{"compound": "Hg2Te2Se3S", "space_group": "Cm, no. 8", "system": "+0.75% biaxial strain in the (001) plane", "method": "rVV10", "cell volume per atom [Å^3/atom]": 28.4}
{"compound": "Ga3Al3N2As4", "space_group": "P3m1, no. 156", "method": "N12", "cell volume per atom [Å^3/atom]": 18.4}
{"compound": "In2B3As3Sb2", "space_group": "Imm2", "system": "at 16 GPa", "method": "PET-MAD-S 1.6 (machine-learned potential)", "remark": "doubtful: it relaxed to a cell whose proportions differ from the given one's by over 8%", "cell volume per atom [Å^3/atom]": 17.8}
{"compound": "Zr3S3Se2Te", "space_group": "Cm, no. 8", "system": "-0.75% biaxial strain in the (001) plane", "method": "r2SCAN+D3(BJ)-ATM", "cell volume per atom [Å^3/atom]": 25.4}
{"compound": "Rb5NaSOTe", "space_group": "P4mm, no. 99", "method": "DFT (LDA)", "cell volume per atom [Å^3/atom]": 38.6}
{"compound": "SrAl", "space_group": "P63/mmc", "method": "BEEF-vdW", "cell volume per atom [Å^3/atom]": 36.9}
{"compound": "AuSn2In", "space_group": "P4/mmm, no. 123", "method": "PET-OMAD-S (machine-learned potential)", "cell volume per atom [Å^3/atom]": 23.4}
{"compound": "Ba2SrIn2P4", "space_group": "C2/m", "method": "DFT-r2SCAN", "cell volume per atom [Å^3/atom]": 28.4}